DFT results

Compound & System & Theory & Vacuum work function [eV] \\
\hline
ZrSnSe4 & sheet, on the lattice of TiSnSe4 & DFT (PBE) & 5.55 \\